Calculated properties

| compound | system | method | remark | result |
|---|---|---|---|---|
| gaseous TiEtCl | name: chloro(ethyl)titanium | ωB97M-V//ωB97X-D3(BJ) | not checked against measurements; a ground state's spin is unsure | adiabatic electron affinity (anion optimises to a rearranged structure) 0.67 eV; vertical detachment energy of the rearranged negative ion 0.87 eV |
| decomposition of adsorbed Mo(acac)2 to adsorbed Mo(CH$_{3}$C(O)CC(CH$_{3}$)O)(acac) and adsorbed atomic hydrogen on Mo(110) | acac: acetylacetonate | harmonic transition-state theory on rev-vdW-DF2 | this method missed its lab check on barriers | base-10 logarithm of the forward reaction rate constant in s⁻¹ at 200 °C 1.7; base-10 logarithm of the forward reaction rate constant in s⁻¹ at 300 °C 3.7; base-10 logarithm of the forward reaction rate constant in s⁻¹ at 400 °C 5.2; log10 of the reverse rate constant in s⁻¹ at 300 °C, per site at unit coverages -1.7 |
| amorphous In-Ga-Zn-O (In:Ga:Zn = 3:2:1) | Zn atom (bonded to 5 O; 3.52 Å from the defect) at an O vacancy holding one H (charge -1; as H on metal; the missing O was bonded to 2 In and 2 Ga; nearest metals Ga at 2.0 Å, In at 2.1 Å, In at 2.2 Å, Ga at 2.2 Å and In at 3.5 Å) | HSE06 on r2SCAN geometries | such values missed their lab check; a learned potential made the glass; metals trap two of the electrons, and in HSE06 such forms are almost never as stable as charge +1 | C_Q(⁶⁷Zn) -12.9 MHz |
| dissociation of adsorbed NH$_{2}$ into adsorbed NH and an adsorbed H atom on Si-terminated MnP-type RhSi(011) (axes b < a < c) | - | harmonic transition-state theory on RPBE//rev-vdW-DF2 | - | base-10 logarithm of the forward reaction rate constant in s⁻¹ at 200 °C -7.0; base-10 logarithm of the forward reaction rate constant in s⁻¹ at 300 °C -3.7; base-10 logarithm of the forward reaction rate constant in s⁻¹ at 400 °C -1.3; log10 of the reverse rate constant in s⁻¹ at 300 °C, per site at unit coverages 8.4 |